LiAs3O8 [P2/c, monoclinic]; r²SCAN+rVV10; mass density 5.38 g/cm³; cohesion energy 4.18 eV/atom
K2PdTe2 (potassium palladium telluride) [Immm, orthorhombic], (011) slab; r²SCAN+rVV10; surface energy γ 0.30 J m⁻²
Nb5WTe4 (niobium tungsten telluride) [Cmmm, orthorhombic]; r²SCAN+rVV10; K_0 67 GPa
Pb3Nb4O13 [R3m]; r²SCAN; volume 15.0 Å^3/atom
TlLaW2O8 (thallium lanthanum tungsten oxide) [I-4, tetragonal]; HSE06; calculated direct gap E_g^dir 3.82 eV; calculated SOC-corrected band gap 3.60 eV
Sr-Nb-Zn compound Sr3Nb4Zn10 [P-6m2, hexagonal]; r²SCAN+rVV10; modulus of rigidity 30 GPa; elastic modulus 77 GPa
InAl3Te6 (indium aluminum telluride) [P1, triclinic]; r²SCAN+rVV10; calculated band gap 1.38 eV
Ac2MoO6 [I41/acd]; r²SCAN; magnetization M 0.00 μ_B/atom